{"compound": "the reaction Al(EtCp)(CH3)2* → Al(EtCp)(CH3)* + CH3* on Al-terminated NiAl(100)", "method": "RPBE//rev-vdW-DF2", "transition-state energy referenced to the vapour-phase reactant [eV]": -0.51}
{"compound": "ferroelectric LiTaO3", "space_group": "R3c", "system": "Ni on Li's site", "method": "r²SCAN", "Ni–O nearest-neighbour bond length for charge +3 [angstrom]": 1.88, "nickel displacement from the lattice site in the +3 charge state [angstrom]": 0.33, "Ni–O nearest-neighbour bond length for charge +2 [angstrom]": 1.91, "nickel displacement from the lattice site in the +2 charge state [angstrom]": 0.27, "Ni–O nearest-neighbour bond length for charge +1 [angstrom]": 2.06, "nickel displacement from the lattice site in the +1 charge state [angstrom]": 0.19}
{"compound": "zinc-blende ZnSe", "system": "vacancy–vacancy defect pair (V_Se–V_Zn), ground-state configuration in each charge state", "method": "HSE", "remark": "not checked against measurements", "lowest principal value of the defect elastic dipole, q = +1, Fermi energy at the valence-band maximum (expansion positive) [eV]": 1.4, "elastic dipole tensor, middle principal component, q = +1, EF at VBM, positive if the defect expands the lattice [eV]": 3.4, "elastic dipole tensor, max. principal value (q = +1, EF at VBM, > 0 for expansion) [eV]": 5.0}
{"compound": "otherwise H-terminated Ge(001)-(2×1)", "system": "reaction Si2H6(g) → SiH3* + SiH3* (dissociative adsorption; SiH3 goes to the Ge atom and SiH3 to the B atom) at the two atoms of one dimer (bare Ge and bare B), in-plane supercell area 2.56 nm²", "method": "HSE06-D3(BJ)//r2SCAN+rVV10", "remark": "not checked against measurements; its electronic state is in doubt", "energy change on going from the separated reactants to the product [eV]": -1.89}
{"compound": "amorphous 3:1:1 indium-gallium-zinc oxide", "system": "In atom (neighbours O at 2.14, 2.15, 2.20, 2.20 and 2.31 Å; H at 1.89 Å; nearest metal Zn at 3.05 Å; 1.89 Å from the defect) at interstitial H (charge -1; as H on metal; nearest metals In at 1.9 Å, In at 2.2 Å, Ga at 2.8 Å, Zn at 2.9 Å and In at 2.9 Å)", "method": "HSE06 on r2SCAN geometries", "remark": "such values missed their lab check, which had only other elements; a learned potential made the glass; usually not the lowest form at this charge", "nuclear quadrupole interaction constant C_Q(¹¹⁵In) [MHz]": 224, "asymmetry ηQ of the quadrupole coupling tensor": 0.64}
{"compound": "gaseous WO2F", "system": "name: fluorodioxotungsten", "method": "binary-encounter-Bethe (BEB) theory on G0W0 levels//ωB97X-D3(BJ)", "remark": "not checked against measurements", "total electron impact ionisation cross-section at 12 eV [Å²]": 0.101, "total electron impact ionisation cross-section at 15 eV [Å²]": 0.674, "total electron impact ionisation cross-section at 20 eV [Å²]": 2.37, "total electron impact ionisation cross-section at 30 eV [Å²]": 4.94, "total electron impact ionisation cross-section at 50 eV [Å²]": 7.40, "total electron impact ionisation cross-section at 70 eV [Å²]": 8.30}
{"compound": "Hf2Si2O5N2 (amorphous)", "system": "reaction Si-N + HCl → Si-Cl + H-N of one molecule with one Si-N bond, at one 1.75 Å bond picked for a low transition state, with the attacked Si bonded to 2 O and 2 N, and the leaving N to 3 Si at angles of 110° and 120° to the bond, in the product", "method": "r2SCAN+rVV10", "remark": "a learned potential made the glass; other bonds change too; the attacked bond doesn't fully break", "attacked-Si Bader charge [e]": 3.08, "QTAIM charge of the leaving N atom [e]": -2.00, "Bader charge q of the Cl from the incoming molecule [e]": -0.70, "q_Bader(transferred H) [e]": 0.48}
{"compound": "surface reaction CH3CH2OH_ads → CH3CHOH_ads + H_ads on Mo(110) with 5.3 × 10¹⁴ cm⁻² of preadsorbed I", "system": "slab cell with a surface area of 1.12 nm²", "method": "RPBE//rev-vdW-DF2", "remark": "not checked against measurements; the layer rearranges into a higher form than its reference, and a lower one may exist", "ΔE_rxn (species adsorbed separately) [eV]": 0.82}
{"compound": "H-terminated Si(100)-(2×1) (one H per dimer atom)", "system": "etch step (*Si)2(*SiH)SiH + OH(g) → (*Si)2(*SiH)Si• + H2O(g) (OH• taking H), A_cell = 1.18 nm²", "method": "HSE06-D3(BJ)//r2SCAN+rVV10 with a ωB97M-V cluster correction", "remark": "not checked against measurements", "E_rxn (non-interacting products minus non-interacting reactants) [eV]": -1.73, "reaction energy ΔEr (free reactants to adsorbed products, desorption excluded) [eV]": -1.94, "energy required to desorb the volatile reaction product [eV]": 0.21}
{"compound": "nitrogen vacancy near the SiO2/GaN(1-100) interface", "system": "GaN side of interface 2, depth 1.8 Å, 4 Ga first neighbours", "method": "HSE", "remark": "one site in one model; a metastable level; the defect moves or rebonds away from this site; its rebonding leaves an atom further out short of a bond; not converged with the cell's size; a charge may be bound only by the small cell; this method missed its lab check", "Fermi level position above the GaN VBM where the stable charge state changes between +3 and +2 [eV]": 1.81, "EC − Et (+3/+2, GaN) [eV]": 1.40, "thermodynamic transition level ε(+3/+2) relative to the valence band maximum of amorphous SiO2 [eV]": 3.08, "(+3/+2) charge transition level below the CBM of amorphous SiO2 [eV]": 4.39}
{"compound": "monoclinic HfO2(-111) fluorinated to 18.3 F atoms/nm²", "system": "adsorbed atomic O, coverage 0.76 × 10¹⁴ cm⁻²", "method": "r2SCAN on r2SCAN+rVV10 geometries", "remark": "the surface is metastable, as it has a lower form; a bond of the surface opens", "adsorbate-induced VL shift vs. the surface before adsorption [eV]": -0.23}
{"compound": "interstitial O near the SiO2/Si0.75Ge0.25(001) interface, with the Si0.75Ge0.25 strained to Si", "system": "depth 1.9 Å in amorphous SiO2 measured from interface 1, bonds to 1 Ge and 2 Si in the +1 charge state and to 2 Si in the -2 state", "method": "HSE", "remark": "one site in one model; one charge is only metastable; this method missed its lab check", "Fermi level position above the Si0.75Ge0.25 VBM where the stable charge state changes between 0 and -1 [eV]": 2.18, "EC − Et (0/-1, Si0.75Ge0.25) [eV]": -1.27, "thermodynamic transition level ε(0/-1) relative to the valence band maximum of amorphous SiO2 [eV]": 6.04, "(0/-1) charge transition level below the CBM of amorphous SiO2 [eV]": 1.43}